First-principles data

When monoclinic Ge<sub>2</sub>ICl<sub>7</sub> (Cm, no. 8) is calculated with r2SCAN+D4, the formation energy is -1.02 eV per atom.
We ran r2SCAN+U on orthorhombic LiCo<sub>2</sub>CrO<sub>4</sub> (Cmmm, no. 65) and found that its formation energy is -1.81 eV per atom.
When cubic CoRuAl<sub>2</sub> (Fm-3m, no. 225) is calculated with DFT-PBE, the formation energy is -0.63 eV per atom.
We ran DFT-r2SCAN on orthorhombic KSmHf<sub>2</sub>O<sub>6</sub> (Pmc2<sub>1</sub>, no. 26) (no spin) and found that its formation energy is -3.54 eV per atom.
When In7Ta4F24 (P-1) is calculated with r2SCAN+rVV10, the formation energy is -2.83 eV per atom.
When CsCl-type LaMg is calculated with r2SCAN+rVV10, the formation energy is -0.12 eV per atom. As measured, it has a formation enthalpy of -24.3 kJ/mol (β-brass type, 292 K).
When cubic ScCo<sub>2</sub>Al (Fm-3m, no. 225) is calculated with DFT-r2SCAN, the formation energy is -0.42 eV per atom.
We ran r2SCAN+D4 on tetragonal TaMoSe (P4/nmm, no. 129) (no spin) and found that its formation energy is -0.32 eV per atom.